First-principles data

Calculations on an O atom (bonded to 2 In, 1 Ga and 1 Zn; 2.70 Å from the defect) at an O vacancy (charge +2; the missing O was bonded to 2 In, 1 Ga and 1 Zn; nearest metals In at 2.0 Å, Zn at 2.1 Å, Ga at 2.3 Å, In at 2.8 Å and In at 2.8 Å) in non-crystalline InGaZnO4 formed by cooling at 3 kelvin per picosecond with DFT (r2SCAN) (remark: such values missed their lab check; a learned potential made the glass; includes a lasting rearrangement of the glass) yield a ¹⁷O quadrupolar coupling constant C_Q of -1.47 MHz and a η (EFG) of 0.77.
With HSE06 on r2SCAN geometries, we obtain for an O atom (bonded to 2 In and 1 Zn; 3.46 Å from the defect) at interstitial H (charge -1; as a hydroxyl; nearest metals Zn at 2.2 Å, In at 2.4 Å, In at 2.6 Å, In at 2.7 Å and Ga at 3.0 Å) in a-InGaZnO (In:Ga:Zn = 3:1:2) (remark: such values missed their lab check; a learned potential made the glass; metals trap two of the electrons, and in HSE06 such forms are almost never as stable as charge +1) a ¹⁷O quadrupolar coupling constant C_Q of 5.00 MHz.
With HSE06 on r2SCAN geometries, we obtain for an O atom (bonded to 3 In; to 3 In and 1 Zn without the defect; 3.44 Å from the defect) at an O vacancy (charge +2; the missing O was bonded to 2 In and 1 Ga; nearest metals In at 2.2 Å, Ga at 2.9 Å, Zn at 3.2 Å, In at 3.4 Å and Ga at 3.8 Å) in a-InGaZnO (In:Ga:Zn = 2:1:1) (remark: such values missed their lab check; a learned potential made the glass) a ¹⁷O quadrupolar coupling constant C_Q of 6.49 MHz.